formula	system	theory	remark	result
NiCl$_{2}$ + SiCl$_{3}$ → NiCl + SiCl$_{4}$ reaction with all species adsorbed on Ni/Si-terminated NiSi(111)	-	RPBE//rev-vdW-DF2	a lower minimum lies just before the saddle; further bonds break past the saddle	activation energy relative to the separately adsorbed reactants 0.62 eV
amorphous In-Ga-Zn oxide (In:Ga:Zn = 1:3:6)	O atom (bonded to 3 Zn; to 1 In and 2 Zn without the defect; 2.94 Å from the defect) at an O vacancy holding one H (charge -1; as H on metal; the missing O was bonded to 1 In, 1 Ga and 2 Zn; nearest metals Ga at 1.9 Å, Zn at 2.0 Å, Zn at 2.3 Å, In at 2.9 Å and Zn at 3.5 Å)	r²SCAN	not checked against measurements; a learned potential made the glass; it may ionize in a larger cell; metals trap two of the electrons, and in HSE06 such forms are almost never as stable as charge +1; without the cell's charged background, about 0.2 eV higher per unit of positive charge; with the core hole its sign may differ	initial-state O 1s core-level binding energy shift relative to the O average in the defect-free film -0.71 eV; ΔE$_{B}$(O 1s, initial state) with respect to the same site in the defect-free cell -0.03 eV
amorphous oxide with a metal composition of In:Ga:Zn = 2:1:1	O atom (bonded to 3 In and 1 Ga; 2.92 Å from the defect) at interstitial H (charge -1; as a hydroxyl; nearest metals Zn at 2.3 Å, In at 2.6 Å, In at 2.7 Å, In at 3.0 Å and In at 3.0 Å)	r²SCAN	such values missed their lab check; a learned potential made the glass; it may ionize in a larger cell; metals trap two of the electrons, and in HSE06 such forms are almost never as stable as charge +1	¹⁷O C_Q -2.22 MHz; electric field gradient asymmetry parameter 0.53
Ga$_{2}$O$_{3}$ with an amorphous structure	Ga atom (bonded to 6 O; 2.65 Å from the defect) at interstitial H (charge +1; as a hydroxyl; nearest metals Ga at 2.3 Å, Ga at 2.6 Å, Ga at 2.7 Å, Ga at 2.8 Å and Ga at 2.9 Å)	LAK on r2SCAN geometries	such values missed their lab check; a learned potential made the glass; includes a lasting rearrangement of the glass	NQCC C_Q for Ga-71 10.3 MHz
otherwise adsorbate-free Si(001)-(2×1)	reaction BH* → B* + H* (decomposition of an adsorbed fragment; the group's H moves to a surface Si atom that is bonded to its site) bridging neighbouring atoms of two dimers in one row (Si and Si), surface cell area 2.36 nm²	r2SCAN+rVV10	its electronic state is in doubt; the surface rearranged as it relaxed	zero-point correction to the activation barrier -0.12 eV
Mn5Si3-type pentatitanium trisilicide	single-crystalline, (0001) top surface, in-plane current with I ⟂ [11$\bar{2}$0], specularity parameter p = 0 at all surfaces	r2SCAN + a Boltzmann size-effect model	not checked against measurements; its bulk resistivity comes from a calculation that missed its lab check	thin-film resistivity at 295 K and 5 nm thickness 86.0 μΩ·cm; thin-film resistivity at 295 K and 10 nm thickness 72.9 μΩ·cm; thin-film resistivity at 295 K and 20 nm thickness 66.4 μΩ·cm
In$_{2}$O$_{3}$ with an amorphous structure	In atom (bonded to 5 O; 2.37 Å from the defect) at an O vacancy holding one H (charge +1; as H on metal; the missing O was bonded to 3 In; nearest metals In at 1.6 Å, In at 2.2 Å, In at 2.4 Å, In at 3.1 Å and In at 3.8 Å)	LAK on r2SCAN geometries	such values missed their lab check, which had only other elements; a learned potential made the glass; includes a lasting rearrangement of the glass	¹¹⁵In quadrupole coupling C_Q (eQV_zz/h) 144 MHz
RhAl film grown by thermal ALD from sequential RhF$_{6}$ and Al(CH$_{3}$)$_{3}$ exposures, in that order, on Al/Rh-terminated RhAl(110)	doses: 10 Pa for 2 s then 100 Pa for 10 s, with 5 s purges	a mean-field microkinetic model on r2SCAN+rVV10//rev-vdW-DF2 (worse than guessing on published processes)	this model missed its lab check; saturation is unsure, as dense layers rebuild the surface; no growth of RhAl, with solid C favoured; that may be false, as this functional puts deposition too far uphill; not yet steady; the outcome rests on a by-product's vapour pressure, which is very unsure; a gap in growth may be false, as a full layer can jam in the model	net areal density of Al atoms added per cycle at 200 °C 0.00 atoms/nm²; net areal density of Rh atoms added per cycle at 200 °C 0.012 atoms/nm²
two-atom system of uncharged S and Re in free space	head-on impact, CM-frame energies, lowest electronic state obtained	scalar-relativistic r2SCAN	not checked against measurements; lacks spin-orbit coupling, which matters here	minimum internuclear distance at a collision energy of 1 eV 1.651 Å; minimum internuclear distance at a collision energy of 3 eV 1.595 Å; minimum internuclear distance at a collision energy of 10 eV 1.471 Å; minimum internuclear distance at a collision energy of 30 eV 1.293 Å; minimum internuclear distance at a collision energy of 100 eV 1.046 Å
the gas-phase reaction SiCl4 + HF → SiFCl3 + HCl	-	PBE0-D3(BJ)	not checked against measurements; the barrier from the reactants' complex may be much higher	enthalpy of activation at 298 K (one step, relative to separated reactants) 116.2 kJ/mol; single-step activation entropy from isolated reactants at T = 298 K, p = 1 bar -124 J/(mol K)
wurtzite AlN with La on 33.3% of the cation sites	(0001) film at 0% biaxial strain, one quasi-random Al32La16N48 cell	r2SCAN+rVV10	not checked against measurements	a 3.377 Å; unit-cell edge c 5.401 Å
reaction AlH(acac)* → Al(acac)* + H* on Ni(111)	acac: acetylacetonate	RPBE//rev-vdW-DF2	the top lies below the separated reactants or products	activation energy from the adsorbed reactant -0.02 eV
WS$_{2}$/CuBiP$_{2}$S$_{6}$ heterostructure (monolayer on polar monolayer)	2×2/1×1 stack, matching strain applied to the polar layer, its Cu-free side facing WS$_{2}$ and its polarization P pointing away	optB86b-vdW	not checked against measurements	interlayer binding energy 19.65 meV/Å^2; interlayer separation measured between the facing planes of atoms 3.260 Å; electrostatic potential offset of the upper vacuum from the lower vacuum -0.308 V
amorphous InGaZnO4 (cooled at 270 K/ps)	O atom (bonded to 1 Ga and 2 Zn; to 1 Ga and 3 Zn without the defect; 3.72 Å from the defect) at interstitial H (charge -1; as a hydroxyl; nearest metals Zn at 2.1 Å, Ga at 2.3 Å, Ga at 2.5 Å, In at 2.9 Å and In at 3.2 Å)	LAK on r2SCAN geometries	such values missed their lab check; a learned potential made the glass; metals trap two of the electrons, and in HSE06 such forms are almost never as stable as charge +1; includes a lasting rearrangement of the glass	¹⁷O C_Q 4.33 MHz
gas-phase reaction SiMe3(OMe) → SiMe2(OMe) + Me	-	ωB97M(2)//PBE0-D3(BJ)	-	BDE at 298 K 396.2 kJ/mol
H$_{2}$O on chlorinated rutile TiO$_{2}$(110) (2.6 terminal Cl and 2.6 bridging Cl per nm²)	adsorbed without dissociation, 0.87/nm²	RPA@PBEsol//r2SCAN+rVV10	not checked against measurements; depends on the slab's thickness	E$_{ad}$ (negative values indicate attraction to the surface) -1.10 eV